r²SCAN run on AgAlSnSe4 (Imma), Si substituting for Al, 1 in 4 finished: substitutional energy = 2.20 eV
r2SCAN+SOC run on AgPt₃Ca₄ (101̄0) surface (#166), 7.1 Å film (remark: doubtful: it includes the strain energy of another functional's geometry) finished: E_surf = 0.94 J/m^2
SCAN run on Bi₂Ni₃Se₂ (#199), neutral Ni_Se, 28-atom cell finished: density of electronic states g(E) within roughly 0.4 eV on either side of the Fermi level = 0.458 states/eV per atom
r2SCAN+D3(BJ) run on Pd₆AgYO₈ (#200), neutral Pdᵢ, 32-atom cell finished: calculated occupied-unoccupied gap = 0.000 eV
r²SCAN run on MnNa₂SiSe₄ (#81), neutral Va_Na (site 1 of 3), 32-atom cell finished: average outward relaxation of the first-neighbor shell around the defect = -0.197 Å, maximum displacement of a host atom from its unrelaxed position = 0.617 Å
PBEsol run on Ag2In3 (C2/m) finished: volume per atom = 21.0 A^3/atom
HSE06 run on Co₄IrZr (#216), Rh_Co, 1 in 16 finished: density of electronic states g(E) within roughly 0.4 eV on either side of the Fermi level = 0.430 states/eV per atom, spin polarisation in the vicinity of the Fermi level = -8.21 %, total spin magnetic moment of the cell = 29.65 μ_B, largest atomic spin magnetic moment = 2.120 μ_B
HISS run on Sc3Zr (P-6m2), (11-20) surface, 6.5 Å film (remark: doubtful: it includes the strain energy of another functional's geometry) finished: E_surf = 1.40 J/m^2
PBEsol run on Hg2SiGeO6 (R-3) finished: bulk elastic modulus = 211 GPa
HSE06+D3 run on SnPdS₄ (#10) finished: mean interlayer distance = 5.669 Å
DD-RSH-CAM run on Rb2AgCl7 (C2/m) finished: calculated occupied-unoccupied gap = 2.880 eV
r²SCAN run on skutterudite Ru₄BaSb₁₂, Os_Ru, 1 in 8 finished: unit-cell parameter a = 9.382 Å, doped-site bond distance d_avg, averaged over the 6 nearest neighbours = 2.650 Å, volume change per atom = 0.116 %